## Cs$_3$SbF$_6$ (#146), at the lattice parameters of Rb$_3$SbF$_6$
MS-PBEl results
mean electron effective mass: 1.33 electron masses

## ordered Sc$_{0.75}$Al$_{0.25}$N (#10)
HSE06 results
computed band gap: 1.27 eV

## LiLa$_2$AgO$_2$Te$_2$ (#115)
r²SCAN results
mean electron effective mass: 0.86 electron masses

## RuPt$_6$Ag$_3$ (#156)
AM05 results
remark: doubtful: it includes the strain energy of another functional's geometry
formation energy: 0.05 eV per atom